Within r2SCAN meta-GGA, LiYTe₂ (lithium yttrium telluride) (Fd3̄m) is found to have a density of 5.02 g/cm³, an energy above competing phases of -29 meV/atom and a cohesive energy of 4.10 eV/atom.

CsFeNbSe₄ (cesium iron niobium selenide) (I4̄) was studied in r2SCAN meta-GGA, where its density equals 4.37 g/cm³ and its energy above competing phases equals 47 meV/atom.

TlCs₃PoS (P1̄) was studied in optB86b-vdW, where its density equals 5.45 g/cm³ and its energy above competing phases equals 20 meV/atom.

Within r2SCAN meta-GGA, GdPd7B (F-43m) is found to have a density of 11.05 g/cm³, an energy above competing phases of 3 meV/atom, a cohesive energy of 4.84 eV/atom and a states at Fermi level of 0.40 per eV per atom.

Within DFT (PBE), Hf3Ir2Pt13Sn2 (P4/mmm) is found to have a density of 18.65 g/cm³, an energy above competing phases of 21 meV/atom, a cohesive energy of 6.37 eV/atom and a states at Fermi level of 0.38 per eV per atom.

Within r2SCAN meta-GGA, NiPdF4 (P21/c) is found to have a density of 5.39 g/cm³, an energy above competing phases of 12 meV/atom and a cohesive energy of 3.87 eV/atom.

Within r2SCAN+rVV10, Sc₂CF₂ (R3̄m) is found to have a density of 3.28 g/cm³ and a cohesive energy of 6.28 eV/atom.

Rb₂KFeF₅ (rubidium potassium iron fluoride) (Pmm2) was studied in r2SCAN+U, where its density equals 3.66 g/cm³ and its energy above competing phases equals 24 meV/atom.

KSbSe₂ (C2/c) was studied in r2SCAN meta-GGA, where its density equals 3.95 g/cm³, its energy above competing phases equals -22 meV/atom and its cohesive energy equals 2.94 eV/atom.

Within DFT (PBE), K₂PtAs₂ (potassium platinum arsenide) (Cmcm) is found to have a density of 4.82 g/cm³ and a cohesive energy of 3.15 eV/atom.

TlBrO₃ (R3m) was studied in rev-vdW-DF2, where its density equals 6.24 g/cm³.

CsAg₂F₆ (cesium silver fluoride) (I422) was studied in r2SCAN meta-GGA, where its density equals 4.78 g/cm³, its energy above competing phases equals 39 meV/atom, its cohesive energy equals 2.99 eV/atom and its states at Fermi level equals 0.19 per eV per atom.